Crystal, Symmetry, Case, Method, Remark, Result
RbAg₂RhF₆, "R3̄, rhombohedral", -, SevenNet-l3i5 (machine-learned potential), -, lowest zone-center optical phonon frequency (negative if imaginary) 34.85 cm^-1
Ge₃SeTe₂, "P3m1, trigonal", +2.4% (0001) biaxial strain, LDA, -, lowest zone-center optical phonon frequency (negative if imaginary) 31.40 cm^-1
CaPd₂Zn₂, "Fmmm, orthorhombic", -, HSE06, -, density of states within about 0.4 eV of the Fermi energy 0.282 states/eV per atom
ScAsS₃, "R3c, rhombohedral", -, PBEsol, -, elastic-constant Debye temperature T_D 267.1 K
CdBe2S2Se, Imm2, -1.6% uniaxial strain along [100], PBEsol, without LO-TO splitting, ω_max(Γ) 565 cm^-1
CuAl2-type In₂Cu, "I4/mcm, tetragonal", -, PBEsol, without LO-TO splitting, ω_max(Γ) 173 cm^-1
Cs2NaLiZn2O4, Cm, -, PBEsol, -, bulk elastic modulus 45 GPa
ZnSnSb2, I-42d, +1.5% biaxial strain in the (110) plane, r2SCAN, without LO-TO splitting, ω_max(Γ) 192 cm^-1
RhZnSn, F-43m, on the lattice of AgZnSn, PBEsol, -, density of states within about 0.2 eV of the Fermi energy 0.571 states/eV per atom; average Fermi velocity 7.476 10⁵ m/s; direction-averaged Drude plasma frequency 6.674 eV; mean ρ_0 × λ over crystal directions 9.088 10⁻¹⁶ Ω m²
TiOs₂Sn, "Fm3̄m, cubic", -, PET-MAD-S 1.6 (machine-learned potential), without LO-TO splitting, ω_max(Γ) 235 cm^-1
Ba₂Y₂O₅, "C2/m, monoclinic", -, LDA, doubtful: it includes the strain energy of another functional's geometry, ΔH_f -3.53 eV per atom
NiTaF₆, "Fm3̄m, cubic", -, r2SCAN, doubtful: two programs disagree under PBEsol, density of states within about 0.2 eV of the Fermi energy 1.486 states/eV per atom
K₂YO₆I, "Fm3̄m, cubic", "+3% biaxial strain parallel to (001), zero out-of-plane strain", HSE06, -, mean nearest-neighbor separation 2.136 Å; shortest Y–neighbor distance in the first coordination shell 2.226 Å; distance from Y to its farthest first-shell neighbor 2.336 Å
Cd₃STe₂, "Imm2, orthorhombic", -3% (001) biaxial strain, HSE06, without LO-TO splitting, ω_max(Γ) 264 cm^-1
Rb₂BiSbO₄, "C2, monoclinic", "+3% uniaxial deformation along [100], cell otherwise fixed", CHGNet 0.3.0+D3(BJ) (machine-learned potential), -, E_strain 1.882 meV atom⁻¹; tension-positive uniaxial stress 0.918 GPa
CoAuIn₃, "P3m1, trigonal", under an applied pressure of 3 GPa, MS2, -, theoretical band gap 0.00 eV